oxygen vacancy with incorporated nitrogen near the interface between amorphous HfO2 and the amorphous In2O3 beneath it, in the amorphous HfO2, 0.0 Å away from interface 1
functional: hybrid DFT (HSE06)
remark: one site in one model; the defect moves or rebonds away from this site; includes a wider rearrangement of the stack; its depth differs with its charge; this method missed its lab check
thermodynamic transition level ε(+5/+4) relative to the valence band maximum of amorphous In2O3: 1.25 eV